Within PBEsol on HSE06 geometries, Sn_Ga-O_i in InGaZnO4 (P2/m) (Ga and Zn ordered in rows, charge 0, spin 1/2, about C1 symmetry, nucleus: Zn with 5 O at 1.94 to 2.14 Å, 2.14 Å from the atom with the most spin, mean of 2 alike) (remark: this charge is never the stable one) is found to have an atomic spin population (Voronoi partitioning) of 0.005 electrons.
Within DFT-LDA, Zn/Si co-substituted wurtzite AlN with cation-site fractions of 8.33% Zn and 8.33% Si (fully relaxed, single Al40Zn4Si4N48 SQS) is found to have a c-axis longitudinal acoustic velocity with piezoelectric stiffening of 10.49 km s⁻¹.
Within PBEsol + Boltzmann transport, ZrIr (Cmcm) (remark: the same calculation in r2SCAN missed its lab check) is found to have an a-axis phonon-limited resistivity at 373 K of 10.2 μΩ·cm, a ρph along the b axis at 373 K of 51.3 μΩ·cm, an electron-phonon resistivity at 373 K along [001] of 19.1 μΩ·cm and a direction-averaged phonon-limited resistivity at 373 K of 17.7 μΩ·cm.
Within r²SCAN, Cl_O in bixbyite In2O3 (Ia-3) (charge state +1) is found to have a Bader atomic charge at a single O site (distance to defect centre: 4.5 Å) of -1.28 e.
Within r²SCAN+rVV10, MeCHO adsorbed on bare Cu2O(111) (molecular adsorbate, areal density 0.81 nm⁻²) (remark: distant slab atoms move, so it may depend on the cell's size; the surface is metastable, as it has a lower form) is found to have an energy of adsorption, negative when adsorption is favorable of -1.19 eV.
Within PBEsol on r²SCAN+rVV10 geometries, O in place of N at the 180° domain wall on (21-30) in wurtzite AlN (an IDB* with a kink every 2½ cells, whose step moves those kinks, at -2% biaxial strain across the polar axis, charge +1, one defect per 81 Å² of wall) (remark: not checked against measurements) is found to have a clean-wall barrier for an equal wall area of 1.161 eV.
One impact of a neutral 15 eV Ar atom on amorphous SiO2 surface with a free OH density of 1.4 nm⁻² (incident along the normal, aimed at a point 0.1 Å from the highest Si atom, on a line that passes 1.28 Å from O at the top and 1.96 Å from H 0.1 Å above the top, slab at 0 K) was studied in r²SCAN molecular dynamics (remark: one trajectory, not a mean; a learned potential made the glass), where its E_kin of the remaining atoms at the final time step (181 fs) equals 4.72 eV, its final potential energy gain after 181 fs equals 6.55 eV and its heat carried away to the surrounding material via damping during the entire 181 fs simulation equals 1.41 eV.
solid Nb(C5H4tBu)2Cl2 (molecular crystal, space group P212121, 4 formula units per primitive cell) was studied in r²SCAN+rVV10//rev-vdW-DF2 (remark: the same calculation in rev-vdW-DF2 missed its lab check on differences between like compounds), where its magnitude of the static lattice energy (vibrations neglected) equals 162.0 kJ/mol and its estimated sublimation enthalpy ΔH_sub at 298 K (static ΔE_sub − 2RT) equals 157.0 kJ/mol.